Crystal; Space group; Theory; Calculated VBM–CBM gap [eV]
NaLuRuH6; F-43m; PBEsol; 2.54